monoclinic Hf2PtS2Se4 (Cm, No. 8), [001] axis strained uniaxially by +2%
functional: r2SCAN+D3(BJ)
first-shell Se bond distance (max.): 2.708 angstrom
avg. transverse strain ε_T: -0.526 %

orthorhombic SrPb4Se4S (Immm, No. 71), (100) plane strained biaxially by -3%
functional: DFT-HSE06
first-shell Se bond distance (max.): 3.087 angstrom
strain component in the direction normal to (100): 2.292 %

orthorhombic SrSn2Se3 (Immm, No. 71), [010] axis strained uniaxially by +2.4%
functional: DFT-HSE06
first-shell Se bond distance (max.): 3.125 angstrom
avg. transverse strain ε_T: -0.240 %

Sn2S3Se (P-1), -3.6% biaxial strain in the (001) plane
functional: r2SCAN+D3(BJ)
first-shell Se bond distance (max.): 2.702 angstrom
strain component in the direction normal to (001): 1.687 %

monoclinic ZrSn2S4Se2 (Cm, No. 8), [010] axis strained uniaxially by +2.4%
functional: HSE06+D3
first-shell Se bond distance (max.): 2.792 angstrom
avg. transverse strain ε_T: -0.634 %

ZrSn2PtSe8 (P2/m), at 4 GPa
functional: HSE06+D3
first-shell Se bond distance (max.): 2.680 angstrom
relative change in volume ΔV/V_0: -11.31 %

monoclinic Cd2Zn4S2TeSe3 (Cm, No. 8), [001] axis strained uniaxially by -2%
functional: DFT-HSE06
first-shell Se bond distance (max.): 2.682 angstrom
avg. transverse strain ε_T: 0.630 %

Cu2ZnSnSe2Te2 (C2), +1.5% uniaxial strain along [001]
functional: DFT-r2SCAN
first-shell Se bond distance (max.): 2.615 angstrom
avg. transverse strain ε_T: -0.552 %

orthorhombic NbMoWReSe8 (Pmm2, No. 25), (010) plane strained biaxially by +1.5%
functional: r2SCAN+D3(BJ)
first-shell Se bond distance (max.): 2.586 angstrom
strain component in the direction normal to (010): -0.352 %

monoclinic Ge6SSe2Te3 (C2/m, No. 12), at 1.5 GPa
functional: DFT-r2SCAN
first-shell Se bond distance (max.): 2.830 angstrom
relative change in volume ΔV/V_0: -2.482 %

orthorhombic Zr3TiSe4 (Fdd2, No. 43), (100) plane strained biaxially by -1.6%
functional: DFT-r2SCAN
first-shell Se bond distance (max.): 2.767 angstrom
strain component in the direction normal to (100): 1.833 %

orthorhombic Y4GeBiSe2 (Imma, No. 74), at 1.5 GPa
functional: DFT-r2SCAN
first-shell Se bond distance (max.): 3.049 angstrom
relative change in volume ΔV/V_0: -2.067 %